First-principles data

| formula | symmetry | case | theory | remark | ¹⁷⁷Hf A-tensor eigenvalue of smallest magnitude [MHz] | ¹⁷⁷Hf HFC principal value Aii (second largest in magnitude) [MHz] | ¹⁷⁷Hf principal hyperfine coupling constant (largest in magnitude) [MHz] |
|---|---|---|---|---|---|---|---|
| HfO2 | Pca21 | Mg on Hf's site, charge -1, spin 1/2, about C1 symmetry, nucleus: Hf with 7 O at 2.02 to 2.26 Å, 2.26 Å from the atom with the most spin | HSE06 | this charge is never the stable one; the electron may be partly the host's own; the isotropic part lacks core polarization | -14.1 | -15.1 | -16.7 |